* baddeleyite (zirconia), Mg dopant on a Zr site, charge -2, atom: Zr with 7 O at 1.98 to 2.33 Å, 3.8 Å from the defect: r2SCAN ΔSCF (remark: such values missed their lab check, which had only other elements) Zr 3d core-level shift relative to the perfect crystal -0.50 eV, Zr 3d BE shift due to initial-state effects, relative to the perfect lattice -0.52 eV, final-state relaxation contribution to the Zr 3d BE shift from the perfect-lattice value 0.02 eV